r²SCAN predicts that TiTa₃C₄ (space group No. 139) has a mean atomic volume of 11 Å3/atom.